Calculated properties

Ga-N hydrolysis step in acidic wet etching of GaN (modeled by the Ga(OH)F(H₂O)-NHGa(OH)₂(H₂O) cluster) with aqueous H₃O⁺, 3 further explicit waters, etchant at 1 mol/L, hydrolysis
functional: LC-ωPBE-D3(BJ)/SMD//B3LYP-D4
remark: this method missed its lab check; the change with temperature is unreliable; the metal has fewer neighbors than in many solids, so may react far more easily than its film; the metal may hold too few waters; ωB97M-V's barriers on metals are below measured ones; forms with a further bridge, which can be much lower, were left out
log10 of the reaction rate per bond in 1/s from the Eyring equation at 80 °C with 1 M etchant: 2.9
log10 of the reaction rate per bond in 1/s from the Eyring equation at 160 °C with 1 M etchant: 2.8

the reaction N2H4* → NH2NH* + H* on Mo(110) precovered with 1.8 CH2CHCHCH2 per nm², 1.12 nm² cell
functional: optB88-vdW//rev-vdW-DF2
remark: the same calculation in rev-vdW-DF2 missed its lab check on clean surfaces' barriers; the layer has a lower arrangement that the search missed; any barrier to entering the layer is left out
transition-state energy relative to the gas-phase reactant: -0.86 eV

acac release from surface-bound AlH₂(acac) on Al-terminated NiAl(100), with both fragments remaining adsorbed, acac: acetylacetonate
functional: optB88-vdW//rev-vdW-DF2
remark: this method puts whole depositions too far uphill; a bond is so stretched that an adsorbate may be little more than its pieces
ΔE_rxn (species adsorbed separately): 0.15 eV

an extra Mg atom in amorphous SiOₓ with x = 1.75, Fermi level at mid-gap
functional: PBEsol on r2SCAN geometries
remark: not checked against measurements; the glass is a bond-switching model; no lower charge was tried
most stable charge state: 0.00 e

(100)-oriented orthorhombic Cu₃Sn surface [Pmmn], D0a structure, axes b < c < a, 16.4 Å slab, relaxed in the 1×1 cell, cut between atomic planes 1.35 Å apart, with Cu and Sn outermost on one side and Cu on the other
functional: r²SCAN
workfunction (on the side cut with Cu and Sn outermost): 4.34 eV
workfunction (on the side cut with Cu outermost): 4.50 eV

cubic TiC [Fm-3m], interstitial Cl (Clᵢ) diffusion, at rest Cl takes a site of C and pushes that atom out
functional: r2SCAN+rVV10 on rescaled r2SCAN geometries
remark: not checked against measurements; the lowest interstitial has a host atom off its site, which may take a high barrier to reach; the small cell strains the saddle, raising its energy; a lower path may have been missed
migration energy for three-dimensional diffusion excluding zero-point energy: 6.18 eV
migration energy Em for three-dimensional diffusion including r2SCAN ZPE: 6.16 eV

C-type Y₂O₃, Hf_Y-Ge_Y associate, in its lowest form at each charge
functional: r²SCAN
remark: not checked against measurements
lowest eigenvalue of the elastic dipole tensor in charge state -2, with the Fermi level at the VBM (positive for lattice expansion): -3.1 eV
intermediate principal component of the defect elastic dipole in charge state -2, Fermi energy at the valence-band maximum, positive for a defect that expands the host: 6.8 eV
largest principal value of the elastic dipole tensor in charge state -2 with the Fermi level at the VBM (positive for lattice expansion): 7.8 eV

hydroxylated β-Ga2O3(010), with 5.8 terminal OH and 5.8 bridging OH per nm², reaction O-H* + WF6 → O-WF5* + HF (first ligand exchange), 1.37 nm² cell
functional: rev-vdW-DF2//r2SCAN+rVV10
remark: r2SCAN+rVV10 missed its lab check on barriers; a higher saddle may lie on the way; a lower path may exist; a more strongly bound state lies off this path
forward reaction barrier from the adsorbed state: 0.58 eV

H₂O(a) → OH(a) + H(a) on Ru(0001) precovered with 1.3 2,3-dimethylbutadiene/nm², 1.59 nm² cell, dmbd: 2,3-dimethylbutadiene
functional: harmonic transition-state theory on r2SCAN+rVV10//rev-vdW-DF2
remark: the same calculation in rev-vdW-DF2 missed its lab check on clean surfaces' barriers; any barrier to entering the layer is left out
common logarithm of the reaction probability per surface collision from the gas phase at 300 °C, layer blocking not included: -1.9

wurtzite ZnO, Si_Zn-Ag_Zn associate, charge +2, spin 1/2, about C1 symmetry, nucleus: Zn with 4 O at 1.94 to 2.13 Å, 3.39 Å from the atom with the most spin
functional: r2SCAN on HSE06 geometries
remark: the isotropic part lacks core polarization
a_iso(⁶⁷Zn): -9.07 MHz
⁶⁷Zn anisotropic hyperfine constant b (A∥ = a + 2b): -1.29 MHz

zinc-blende ZnSe [F-43m], Fe_Zn defect, net spin 5 μB at charge +1 and 4 μB at charge 0
functional: r²SCAN
remark: such energies were too low in their lab check
vertical PL energy, conduction band electron captured by the defect at q = +1: 1.24 eV
vertical defect-to-conduction-band transition energy, initial charge 0: 1.64 eV
classical (Franck-Condon) emission energy for radiative hole capture at charge 0: 0.23 eV
vertical excitation energy from the VBM to the defect level, initial charge state +1: 0.63 eV

B-doped silica glass with B/Si = 4/15 (simulated as Si₃₀B₈O₇₂), reaction Si-O + HCl → Si-Cl + H-O of one molecule with one Si-O bond, at one 1.62 Å bond picked as typical, with the attacked Si bonded to 4 O, and the leaving O to 2 Si at an angle of 130° to the bond
functional: r2SCAN on r2SCAN+rVV10 geometries
remark: not checked against measurements; the glass is a bond-switching model
energy of the pre-reaction complex relative to the gas-phase molecule and the bare glass: 0.92 eV